Simulation summary

* amorphous gallium zinc oxide (Ga:Zn = 2:1 in atomic ratio) with interstitial oxygen, mean of the values at the individual sites: HSE06 + transition-state theory with r²SCAN prefactors (remark: a learned potential made the glass; not checked against measurements; it may sooner change its charge at most sites; a lower hop is often missed) log10 of the lowest-barrier hop's rate per second (charge 0, the O-O bond passes to another pair of O, at 100 °C) -5.7, log10 of the lowest-barrier hop's rate per second (charge 0, the O-O bond passes to another pair of O, at 250 °C) -0.3, log10 of the lowest-barrier hop's rate per second (charge 0, the O-O bond passes to another pair of O, at 400 °C) 2.6
* interstitial H in amorphous In-Ga-Zn oxide (In:Ga:Zn = 5:1:6), mean over sites: r²SCAN + transition-state theory (remark: a learned potential made the glass; not checked against measurements; leaves out hops that are too fast for the theory, which lowers the mean) log10 of the lowest-barrier hop's rate per second (charge +1, the proton moves to another O, at 400 °C) 9.1
* F_O in amorphous In-Ga-Zn-O (In:Ga:Zn = 2:1:3), mean of the values at the individual sites: HSE06 + transition-state theory with r²SCAN prefactors (remark: a learned potential made the glass; not checked against measurements; a lower hop is often missed; one hop doesn't show how mobile it is) log10 of the lowest-barrier hop's rate per second (charge +1, F moves to another place, at 100 °C) -12.8, log10 of the lowest-barrier hop's rate per second (charge +1, F moves to another place, at 250 °C) -5.6, log10 of the lowest-barrier hop's rate per second (charge +1, F moves to another place, at 400 °C) -1.6
* fluorine interstitial defect in amorphous In-Ga-Zn oxide of metal composition In:Ga:Zn = 2:2:1, mean of the values at the individual sites: DD-PBE0 + transition-state theory with r²SCAN prefactors (remark: a learned potential made the glass; not checked against measurements; a lower hop is often missed; one hop doesn't show how mobile it is) log10 of the lowest-barrier hop's rate per second (charge -1, F moves to another place, at 100 °C) 1.0, log10 of the lowest-barrier hop's rate per second (charge -1, F moves to another place, at 250 °C) 4.3, log10 of the lowest-barrier hop's rate per second (charge -1, F moves to another place, at 400 °C) 6.2
* V_O-2H complex in a-InGaZnO with In:Ga:Zn = 1:3:6, mean of the values at the individual sites: HSE06 (relaxed in HSE06) + transition-state theory with r²SCAN prefactors (remark: a learned potential made the glass; not checked against measurements; a larger cell would probably lower r2SCAN's barrier at some sites) log10 of the lowest-barrier hop's rate per second (charge 0, from two H on metals to H2, at 100 °C) -2.5, log10 of the lowest-barrier hop's rate per second (charge 0, from two H on metals to H2, at 250 °C) 2.0, log10 of the lowest-barrier hop's rate per second (charge 0, from two H on metals to H2, at 400 °C) 4.5
* F interstitial in low-density amorphous InGaZnO4 (4.75 g/cm³), mean of the values at the individual sites: HISS + transition-state theory with r²SCAN prefactors (remark: a learned potential made the glass; not checked against measurements; a lower hop is often missed; one hop doesn't show how mobile it is; leaves out hops that are too fast for the theory, which lowers the mean) log10 of the lowest-barrier hop's rate per second (charge -1, F moves to another place, at 100 °C) -0.2, log10 of the lowest-barrier hop's rate per second (charge -1, F moves to another place, at 250 °C) 3.5, log10 of the lowest-barrier hop's rate per second (charge -1, F moves to another place, at 400 °C) 5.6
* an O vacancy in amorphous In-Ga oxide (In:Ga = 1:2), mean over sites: HISS + transition-state theory with r²SCAN prefactors (remark: a learned potential made the glass; not checked against measurements; in r2SCAN it would probably ionise first at most sites; a larger cell would probably lower r2SCAN's barrier at most sites) log10 of the lowest-barrier hop's rate per second (charge 0, the vacancy moves, at 100 °C) -13.2, log10 of the lowest-barrier hop's rate per second (charge 0, the vacancy moves, at 250 °C) -5.6, log10 of the lowest-barrier hop's rate per second (charge 0, the vacancy moves, at 400 °C) -1.3